DFT (r2SCAN) gives SrCd11 (#141) a nearest neighbours (Cd–Cd) of 2.90 Å and a nearest neighbours (Sr–Cd) of 3.66 Å.
DFT (r2SCAN) gives SrZr4N6 (#63) a nearest neighbours (Zr–N) of 2.02 Å and a nearest neighbours (Sr–N) of 2.49 Å.
DFT (r2SCAN) predicts that Zr4Al2S (#12) has a nearest neighbours (Zr–S) of 2.49 Å and a nearest neighbours (Al–Al) of 2.55 Å.
DFT (r2SCAN) predicts that Tb2RhSi3 (#194) has a nearest neighbours (Rh–Si) of 2.36 Å, a nearest neighbours (Tb–Rh) of 3.02 Å and a nearest neighbours (Tb–Si) of 3.04 Å.
DFT (r2SCAN) predicts that ZrPtCu4 (#216) has a nearest neighbours (Cu–Cu) of 2.41 Å, a nearest neighbours (Pt–Cu) of 2.84 Å and a nearest neighbours (Zr–Cu) of 2.84 Å.
DFT (r2SCAN) predicts that ordered Mg0.5Zn2.5Ga (#71) has a nearest neighbours (Zn–Ga) of 2.47 Å and a nearest neighbours (Mg–Ga) of 2.93 Å.
r²SCAN+rVV10 gives C18H12CuN6S4 (P-1) a nearest neighbours (N–H) of 1.02 Å, a nearest neighbours (C–H) of 1.08 Å, a nearest neighbours (C–N) of 1.16 Å, a nearest neighbours (C–C) of 1.38 Å, a nearest neighbours (C–S) of 1.73 Å and a nearest neighbours (Cu–S) of 2.25 Å.
r²SCAN+rVV10 gives TlGeBr3 (#62) a nearest neighbours (Ge–Br) of 2.56 Å and a nearest neighbours (Tl–Br) of 3.38 Å.